Computed values

Task: estimate the PBEsol result for the (11-20) Al4ZnPd surface [R-3m] (4.2 Å film).
Answer: nearest-neighbor distance averaged over all atoms 2.517 Å, slab thickness between the outermost nuclei 2.399 Å and smallest interatomic separation 2.464 Å

Task: estimate the PBE result for the (11-20) Ta2CSe surface [P-6m2] (6.4 Å film).
Answer: nearest-neighbor distance averaged over all atoms 2.247 Å, slab thickness between the outermost nuclei 5.666 Å and smallest interatomic separation 2.036 Å

Q: What does PBE give for the (110) Al2InSc2N5 surface [C2/m] (5.9 Å film)?
A: The nearest-neighbor distance averaged over all atoms is 1.930 Å, the slab thickness between the outermost nuclei is 5.348 Å and the smallest interatomic separation is 1.856 Å.

Q: What does PBEsol give for the (100) LaSi2NbO8 surface [I-4m2] (3.4 Å film)?
A: The nearest-neighbor distance averaged over all atoms is 1.727 Å, the slab thickness between the outermost nuclei is 2.599 Å and the smallest interatomic separation is 1.611 Å.

Q: What does PBE give for the (10-10) Ni2Pd surface [P-3m1] (6.9 Å film)?
A: The nearest-neighbor distance averaged over all atoms is 2.452 Å, the slab thickness between the outermost nuclei is 5.441 Å and the smallest interatomic separation is 2.381 Å.

Q: What does PBEsol give for the (110) WTiSi4 surface [F222] (4.0 Å film)?
A: The nearest-neighbor distance averaged over all atoms is 2.547 Å, the slab thickness between the outermost nuclei is 2.338 Å and the smallest interatomic separation is 2.499 Å.

Q: What does PBEsol give for the (110) WGeSi surface [I4mm] (13.8 Å film)?
A: The nearest-neighbor distance averaged over all atoms is 2.566 Å, the slab thickness between the outermost nuclei is 11.87 Å and the smallest interatomic separation is 2.485 Å.

Task: estimate the r2SCAN result for the (11-20) 3R-CaSi2 surface (7.6 Å film).
Answer: nearest-neighbor distance averaged over all atoms 2.540 Å, slab thickness between the outermost nuclei 5.854 Å and smallest interatomic separation 2.304 Å

Q: What does PBE+D3(BJ) give for an ultrathin sheet of Al2ZnS4 [R3m] (2 layers)?
A: The nearest-neighbor distance averaged over all atoms is 2.280 Å, the thickness between the outermost atoms is 20.81 Å and the average spacing between neighboring layers is 11.79 Å.

Q: What does PBE give for the (010) InCuTe2 surface [C2/m] (6.2 Å film)?
A: The nearest-neighbor distance averaged over all atoms is 2.739 Å, the slab thickness between the outermost nuclei is 5.025 Å and the smallest interatomic separation is 2.620 Å.

Task: estimate the PBE result for the (010) MoP2 surface [Cmc21] (5.6 Å film).
Answer: nearest-neighbor distance averaged over all atoms 2.294 Å, slab thickness between the outermost nuclei 4.553 Å and smallest interatomic separation 2.209 Å

Q: What does PBE give for the (010) Al3CuTi2 surface [Cm] (5.8 Å film)?
A: The nearest-neighbor distance averaged over all atoms is 2.604 Å, the slab thickness between the outermost nuclei is 4.223 Å and the smallest interatomic separation is 2.525 Å.

Q: What does PBEsol give for the (11-20) Ca2N surface [R-3m] (5.3 Å film)?
A: The nearest-neighbor distance averaged over all atoms is 2.229 Å, the slab thickness between the outermost nuclei is 3.470 Å and the smallest interatomic separation is 2.176 Å.

Task: estimate the PBEsol result for the (11-20) PdRuSi4 surface [R-3m] (8.0 Å film).
Answer: nearest-neighbor distance averaged over all atoms 2.436 Å, slab thickness between the outermost nuclei 6.245 Å and smallest interatomic separation 2.363 Å

Task: estimate the PBEsol result for the (110) ordered Sc0.5In0.5N surface [P4/mmm] (11.4 Å film).
Answer: nearest-neighbor distance averaged over all atoms 2.229 Å, slab thickness between the outermost nuclei 9.202 Å and smallest interatomic separation 2.153 Å

Q: What does r2SCAN give for the (110) surface of ZnO [F-43m] (9.7 Å film)?
A: The nearest-neighbor distance averaged over all atoms is 1.927 Å, the slab thickness between the outermost nuclei is 8.086 Å and the smallest interatomic separation is 1.858 Å.

Q: What does PBE give for the (11-20) hexagonal CoMnGe surface (6.1 Å film)?
A: The nearest-neighbor distance averaged over all atoms is 2.442 Å, the slab thickness between the outermost nuclei is 4.466 Å and the smallest interatomic separation is 2.366 Å.

Task: estimate the PBE result for the (010) surface of Ta3CN2 [Amm2] (4.6 Å film).
Answer: nearest-neighbor distance averaged over all atoms 2.024 Å, slab thickness between the outermost nuclei 3.504 Å and smallest interatomic separation 1.997 Å

Task: estimate the PBEsol result for the (110) GaIrLi2 surface [F-43m] (10.5 Å film).
Answer: nearest-neighbor distance averaged over all atoms 2.504 Å, slab thickness between the outermost nuclei 9.319 Å and smallest interatomic separation 2.454 Å

Task: estimate the PBEsol result for the (11-20) surface of VSiC2 [R3m] (6.2 Å film).
Answer: nearest-neighbor distance averaged over all atoms 1.844 Å, slab thickness between the outermost nuclei 4.605 Å and smallest interatomic separation 1.795 Å

Q: What does PBEsol give for the (11-20) PbCdSeTe surface [P3m1] (11.6 Å film)?
A: The nearest-neighbor distance averaged over all atoms is 2.714 Å, the slab thickness between the outermost nuclei is 9.611 Å and the smallest interatomic separation is 2.574 Å.

Q: What does r2SCAN give for the (010) surface of CaBAs [C2/m] (5.3 Å film)?
A: The nearest-neighbor distance averaged over all atoms is 2.238 Å, the slab thickness between the outermost nuclei is 4.075 Å and the smallest interatomic separation is 1.547 Å.

Task: estimate the PBE+D3(BJ) result for a sheet of In2SeS [Cm] (2 layers).
Answer: nearest-neighbor distance averaged over all atoms 2.578 Å, thickness between the outermost atoms 13.72 Å and average spacing between neighboring layers 8.220 Å

Task: estimate the PBE result for the (11-20) HfNb2TaC3 surface [R3m] (6.3 Å film).
Answer: nearest-neighbor distance averaged over all atoms 2.118 Å, slab thickness between the outermost nuclei 5.078 Å and smallest interatomic separation 2.059 Å

Q: What does PBEsol give for the (110) B1 LiCl surface (14.3 Å film)?
A: The nearest-neighbor distance averaged over all atoms is 2.437 Å, the slab thickness between the outermost nuclei is 12.60 Å and the smallest interatomic separation is 2.350 Å.

Q: What does PBE give for the (010) Cs4NF surface [C2/m] (9.0 Å film)?
A: The nearest-neighbor distance averaged over all atoms is 2.767 Å, the slab thickness between the outermost nuclei is 7.320 Å and the smallest interatomic separation is 2.685 Å.

Q: What does PBE give for the (10-10) VTa2C3 surface [P-3m1] (10.8 Å film)?
A: The nearest-neighbor distance averaged over all atoms is 2.071 Å, the slab thickness between the outermost nuclei is 9.520 Å and the smallest interatomic separation is 1.940 Å.

Q: What does PBE give for the (001) surface of Ti2NbN3 [I4/mmm] (19.4 Å film)?
A: The nearest-neighbor distance averaged over all atoms is 2.102 Å, the slab thickness between the outermost nuclei is 17.40 Å and the smallest interatomic separation is 2.040 Å.

Task: estimate the PBEsol result for a sheet of Al2Ga2Te2SeS.
Answer: nearest-neighbor distance averaged over all atoms 2.479 Å, thickness between the outermost atoms 4.972 Å, unit-cell parameter a 3.853 Å, b 6.685 Å, average nearest-neighbor distance around Al (CN = 4) 2.498 Å and average nearest-neighbor distance around Ga (CN = 4) 2.549 Å

Task: estimate the PBEsol result for the (111) MnBe3 surface [Pm-3m] (5.6 Å film).
Answer: nearest-neighbor distance averaged over all atoms 2.195 Å, slab thickness between the outermost nuclei 3.871 Å and smallest interatomic separation 2.129 Å

Q: What does LDA give for the (11-20) ordered W0.5Mo0.5N surface [P63/mmc] (4.2 Å film)?
A: The nearest-neighbor distance averaged over all atoms is 2.061 Å, the slab thickness between the outermost nuclei is 2.683 Å and the smallest interatomic separation is 2.042 Å.

Task: estimate the PBEsol result for the (100) surface of BaFe2PAs [I4mm] (3.8 Å film) (remark: doubtful).
Answer: nearest-neighbor distance averaged over all atoms 2.381 Å, slab thickness between the outermost nuclei 3.631 Å and smallest interatomic separation 2.127 Å